Computed values

PBEsol predicts that an isolated Ru adatom on Cu(111) with 25% Pb in the top layer (remark: not checked against measurements; the adatom is metastable, as it's lower once it enters or rearranges the surface; functionals disagree on its spin; the added element's arrangement is assumed) has a hopping diffusion barrier in the easiest direction of 0.881 eV and a barrier for exchange with a surface atom of 1.182 eV. r2SCAN+rVV10 predicts that a single ruthenium adatom on ruthenium (0001) with molybdenum on a quarter of the top-layer lattice sites (remark: not checked against measurements; the added element's arrangement is assumed) has a hopping diffusion barrier in the easiest direction of 0.470 eV.